Calculated properties

Formula; Case; Theory; Work function [eV]
ZrN; (10-10) film, about 8 Å thick, with Ta for the outermost Zr; PBEsol; 3.83
Sr; (311) film, about 8 Å thick, with Ca for the outermost Sr; PBEsol; 2.65